{"formula": "beta-Ag2CdI4", "sg": "#121", "xc": "r2SCAN+rVV10", "rms atomic displacement of silver per Cartesian direction at 298 K [Å]": 0.233, "rms atomic displacement of cadmium per Cartesian direction at 298 K [Å]": 0.197, "rms atomic displacement of iodine per Cartesian direction at 298 K [Å]": 0.189}
{"formula": "Nb2Co2GaBi", "sg": "I-42d", "xc": "r2SCAN meta-GGA", "rms atomic displacement of niobium per Cartesian direction at 298 K [Å]": 0.061, "rms atomic displacement of cobalt per Cartesian direction at 298 K [Å]": 0.062, "rms atomic displacement of gallium per Cartesian direction at 298 K [Å]": 0.070, "rms atomic displacement of bismuth per Cartesian direction at 298 K [Å]": 0.061}
{"formula": "BaZnOS", "sg": "#63", "xc": "r2SCAN meta-GGA", "rms atomic displacement of barium per Cartesian direction at 298 K [Å]": 0.092, "rms atomic displacement of zinc per Cartesian direction at 298 K [Å]": 0.086, "rms atomic displacement of oxygen per Cartesian direction at 298 K [Å]": 0.110, "rms atomic displacement of sulfur per Cartesian direction at 298 K [Å]": 0.092}
{"formula": "NiRhP", "sg": "P4/nmm", "xc": "r2SCAN meta-GGA", "rms atomic displacement of nickel per Cartesian direction at 298 K [Å]": 0.067, "rms atomic displacement of rhodium per Cartesian direction at 298 K [Å]": 0.072, "rms atomic displacement of phosphorus per Cartesian direction at 298 K [Å]": 0.066}
{"formula": "La2MgRuO6", "sg": "#148", "xc": "r2SCAN meta-GGA", "rms atomic displacement of lanthanum per Cartesian direction at 298 K [Å]": 0.079, "rms atomic displacement of magnesium per Cartesian direction at 298 K [Å]": 0.068, "rms atomic displacement of ruthenium per Cartesian direction at 298 K [Å]": 0.056, "rms atomic displacement of oxygen per Cartesian direction at 298 K [Å]": 0.093}
{"formula": "SrNi2F6", "sg": "#162", "xc": "r2SCAN+U", "rms atomic displacement of strontium per Cartesian direction at 298 K [Å]": 0.093, "rms atomic displacement of nickel per Cartesian direction at 298 K [Å]": 0.090, "rms atomic displacement of fluorine per Cartesian direction at 298 K [Å]": 0.122}
{"formula": "MgNi2TeO6", "sg": "#14", "xc": "r2SCAN+U", "rms atomic displacement of magnesium per Cartesian direction at 298 K [Å]": 0.116, "rms atomic displacement of nickel per Cartesian direction at 298 K [Å]": 0.071, "rms atomic displacement of tellurium per Cartesian direction at 298 K [Å]": 0.051, "rms atomic displacement of oxygen per Cartesian direction at 298 K [Å]": 0.073}
{"formula": "AgAlCr4S8", "sg": "#216", "xc": "r2SCAN meta-GGA", "rms atomic displacement of silver per Cartesian direction at 298 K [Å]": 0.104, "rms atomic displacement of aluminum per Cartesian direction at 298 K [Å]": 0.081, "rms atomic displacement of chromium per Cartesian direction at 298 K [Å]": 0.078, "rms atomic displacement of sulfur per Cartesian direction at 298 K [Å]": 0.082}
{"formula": "PrRuSi2", "sg": "#11", "xc": "r2SCAN meta-GGA", "rms atomic displacement of praseodymium per Cartesian direction at 298 K [Å]": 0.071, "rms atomic displacement of ruthenium per Cartesian direction at 298 K [Å]": 0.061, "rms atomic displacement of silicon per Cartesian direction at 298 K [Å]": 0.073}
{"formula": "AlTa2O6", "sg": "P42/mnm", "xc": "r2SCAN meta-GGA", "rms atomic displacement of aluminum per Cartesian direction at 298 K [Å]": 0.059, "rms atomic displacement of tantalum per Cartesian direction at 298 K [Å]": 0.054, "rms atomic displacement of oxygen per Cartesian direction at 298 K [Å]": 0.068}
{"formula": "Ba2GaAsO", "sg": "P21/m", "xc": "r2SCAN+rVV10", "rms atomic displacement of barium per Cartesian direction at 298 K [Å]": 0.115, "rms atomic displacement of gallium per Cartesian direction at 298 K [Å]": 0.110, "rms atomic displacement of arsenic per Cartesian direction at 298 K [Å]": 0.109, "rms atomic displacement of oxygen per Cartesian direction at 298 K [Å]": 0.119}
{"formula": "NiV2Te2O10", "sg": "#2", "xc": "r2SCAN+U", "rms atomic displacement of nickel per Cartesian direction at 298 K [Å]": 0.074, "rms atomic displacement of vanadium per Cartesian direction at 298 K [Å]": 0.070, "rms atomic displacement of tellurium per Cartesian direction at 298 K [Å]": 0.072, "rms atomic displacement of oxygen per Cartesian direction at 298 K [Å]": 0.087}
{"formula": "C15 ZrZn2", "xc": "r2SCAN meta-GGA", "rms atomic displacement of zirconium per Cartesian direction at 298 K [Å]": 0.070, "rms atomic displacement of zinc per Cartesian direction at 298 K [Å]": 0.081}
{"formula": "VS3", "sg": "#11", "xc": "r2SCAN+rVV10", "rms atomic displacement of vanadium per Cartesian direction at 298 K [Å]": 0.078, "rms atomic displacement of sulfur per Cartesian direction at 298 K [Å]": 0.096}
{"formula": "Ru2O3F3", "sg": "#148", "xc": "r2SCAN meta-GGA", "rms atomic displacement of ruthenium per Cartesian direction at 298 K [Å]": 0.060, "rms atomic displacement of oxygen per Cartesian direction at 298 K [Å]": 0.088, "rms atomic displacement of fluorine per Cartesian direction at 298 K [Å]": 0.098}
{"formula": "Ca5Al2P6", "sg": "#55", "xc": "r2SCAN meta-GGA", "rms atomic displacement of calcium per Cartesian direction at 298 K [Å]": 0.093, "rms atomic displacement of aluminum per Cartesian direction at 298 K [Å]": 0.086, "rms atomic displacement of phosphorus per Cartesian direction at 298 K [Å]": 0.085}
{"formula": "NbS3-I", "sg": "P-1", "xc": "r2SCAN+rVV10", "rms atomic displacement of niobium per Cartesian direction at 298 K [Å]": 0.070, "rms atomic displacement of sulfur per Cartesian direction at 298 K [Å]": 0.091}
{"formula": "rutile-type VF2", "xc": "r2SCAN+U", "rms atomic displacement of vanadium per Cartesian direction at 298 K [Å]": 0.078, "rms atomic displacement of fluorine per Cartesian direction at 298 K [Å]": 0.108}
{"formula": "Fe2Co", "sg": "#65", "xc": "r2SCAN meta-GGA", "rms atomic displacement of iron per Cartesian direction at 298 K [Å]": 0.060, "rms atomic displacement of cobalt per Cartesian direction at 298 K [Å]": 0.059}
{"formula": "K4ZnAs2", "sg": "#166", "xc": "r2SCAN+rVV10", "rms atomic displacement of potassium per Cartesian direction at 298 K [Å]": 0.180, "rms atomic displacement of zinc per Cartesian direction at 298 K [Å]": 0.143, "rms atomic displacement of arsenic per Cartesian direction at 298 K [Å]": 0.152}
{"formula": "Ba2Pd(AsO4)2", "sg": "C2/m", "xc": "r2SCAN meta-GGA", "rms atomic displacement of barium per Cartesian direction at 298 K [Å]": 0.099, "rms atomic displacement of palladium per Cartesian direction at 298 K [Å]": 0.085, "rms atomic displacement of arsenic per Cartesian direction at 298 K [Å]": 0.087, "rms atomic displacement of oxygen per Cartesian direction at 298 K [Å]": 0.116}
{"formula": "RbSnSe2S", "sg": "P-1", "xc": "r2SCAN+rVV10", "rms atomic displacement of rubidium per Cartesian direction at 298 K [Å]": 0.192, "rms atomic displacement of tin per Cartesian direction at 298 K [Å]": 0.136, "rms atomic displacement of selenium per Cartesian direction at 298 K [Å]": 0.161, "rms atomic displacement of sulfur per Cartesian direction at 298 K [Å]": 0.149}
{"formula": "HoSeF", "sg": "#62", "xc": "r2SCAN meta-GGA", "rms atomic displacement of holmium per Cartesian direction at 298 K [Å]": 0.094, "rms atomic displacement of selenium per Cartesian direction at 298 K [Å]": 0.099, "rms atomic displacement of fluorine per Cartesian direction at 298 K [Å]": 0.125}
{"formula": "CuBe2GaTe4", "sg": "#121", "xc": "r2SCAN+rVV10", "rms atomic displacement of copper per Cartesian direction at 298 K [Å]": 0.111, "rms atomic displacement of beryllium per Cartesian direction at 298 K [Å]": 0.108, "rms atomic displacement of gallium per Cartesian direction at 298 K [Å]": 0.097, "rms atomic displacement of tellurium per Cartesian direction at 298 K [Å]": 0.090}
{"formula": "cuspidine-type La4Ga2O9", "xc": "r2SCAN meta-GGA", "rms atomic displacement of lanthanum per Cartesian direction at 298 K [Å]": 0.074, "rms atomic displacement of gallium per Cartesian direction at 298 K [Å]": 0.071, "rms atomic displacement of oxygen per Cartesian direction at 298 K [Å]": 0.097}
{"formula": "ordered BaSe0.5S0.5", "sg": "#59", "xc": "r2SCAN+rVV10", "rms atomic displacement of barium per Cartesian direction at 298 K [Å]": 0.100, "rms atomic displacement of selenium per Cartesian direction at 298 K [Å]": 0.103, "rms atomic displacement of sulfur per Cartesian direction at 298 K [Å]": 0.107}
{"formula": "CaBiSbO6", "sg": "#163", "xc": "r2SCAN meta-GGA", "rms atomic displacement of calcium per Cartesian direction at 298 K [Å]": 0.085, "rms atomic displacement of bismuth per Cartesian direction at 298 K [Å]": 0.070, "rms atomic displacement of antimony per Cartesian direction at 298 K [Å]": 0.068, "rms atomic displacement of oxygen per Cartesian direction at 298 K [Å]": 0.088}
{"formula": "CaAgP", "sg": "#189", "xc": "r2SCAN meta-GGA", "rms atomic displacement of calcium per Cartesian direction at 298 K [Å]": 0.088, "rms atomic displacement of silver per Cartesian direction at 298 K [Å]": 0.111, "rms atomic displacement of phosphorus per Cartesian direction at 298 K [Å]": 0.084}
{"formula": "Na2CaP2O7", "sg": "P-1", "xc": "r2SCAN meta-GGA", "rms atomic displacement of sodium per Cartesian direction at 298 K [Å]": 0.136, "rms atomic displacement of calcium per Cartesian direction at 298 K [Å]": 0.094, "rms atomic displacement of phosphorus per Cartesian direction at 298 K [Å]": 0.087, "rms atomic displacement of oxygen per Cartesian direction at 298 K [Å]": 0.116}
{"formula": "Ta3Sn", "sg": "#223", "xc": "r2SCAN meta-GGA", "rms atomic displacement of tantalum per Cartesian direction at 298 K [Å]": 0.074, "rms atomic displacement of tin per Cartesian direction at 298 K [Å]": 0.073}
{"formula": "Hf3GaC2", "sg": "#194", "xc": "r2SCAN meta-GGA", "rms atomic displacement of hafnium per Cartesian direction at 298 K [Å]": 0.051, "rms atomic displacement of gallium per Cartesian direction at 298 K [Å]": 0.108, "rms atomic displacement of carbon per Cartesian direction at 298 K [Å]": 0.061}
{"formula": "BaCaS2", "sg": "R-3m", "xc": "r2SCAN+rVV10", "rms atomic displacement of barium per Cartesian direction at 298 K [Å]": 0.094, "rms atomic displacement of calcium per Cartesian direction at 298 K [Å]": 0.097, "rms atomic displacement of sulfur per Cartesian direction at 298 K [Å]": 0.096}